DFT results

CsIrO₂ (space group R-3m) was studied in r2SCAN meta-GGA (remark: without LO-TO splitting), where its highest Γ-point phonon frequency equals 521 cm^-1. PdGa (space group Pm-3m) was studied in r2SCAN meta-GGA, where its a-axis lattice constant equals 3.077 angstrom, its crystallographic density Dx equals 10.04 g/cm3, its mean nearest-neighbour distance equals 2.665 angstrom and its average distance d_avg from Ga to the 8 nearest atoms equals 2.665 angstrom. Within r2SCAN meta-GGA, RuCo2Ag (space group P3m1) (at 3 GPa) is found to have an average volume per atom of 13.0 Å³/atom. Ca2AgIn (space group Fm-3m) was studied in DFT (PBEsol), where its room-temperature resistivity equals 17.9 μΩ cm. Cu₂SbPS₈ (space group C2) was studied in evGW0@r²SCAN, where its calculated electronic band gap equals 2.14 eV. Within TPSS, Co3Ge (space group Pm-3m) is found to have a net magnetization of 0.78 μB per atom. Within r²SCAN+SOC, CsBaGaCl6 (space group P312) (remark: doubtful) is found to have a hole effective mass (harmonic mean over directions) of 7.678 m₀. NiIn₂ (space group I4/mcm) was studied in PET-OMat-S (machine-learned potential), where its G_VRH equals 21.19 GPa, its polycrystalline Young's modulus (Hill) equals 56.56 GPa, its C11 equals 105.3 GPa, its C12 equals 61.22 GPa, its C13 equals 43.49 GPa and its C33 equals 54.11 GPa.